Simulation summary

Calculations on lanthanum gold germanide (LaAu2Ge2) (P4/nmm) with r2SCAN meta-GGA yield a mean atomic volume of 21.1 A^3/atom.

With r2SCAN meta-GGA, we obtain for lanthanum tantalum selenide (LaTaSe3) (C2/m) a L* value of 63, a CIELAB a* of -2, a yellowness (b*) of -1 and a chroma (C*ab) of 2.

Calculations on calcium scandium ruthenium oxide (Ca2ScRuO6) (P2_1/c) with r2SCAN shifted to the HSE06 gap yield a n(589 nm) at 20° from the a axis of 2.44, a real part of the refractive index for E ∥ b at 589 nm of 2.48 and a n (λ = 589 nm, E at 15° to c) of 2.52.

With r2SCAN meta-GGA, we obtain for the Lu-Ru compound LuRu (Pm-3m) a shear modulus G of 56.7 GPa, a Young's modulus E of 149 GPa, a Poisson's ratio (μ) of 0.32, a theoretical density of 12.6 g/cm3, an inverse volume compressibility of 136 GPa and a universal anisotropy index A^U of 0.35.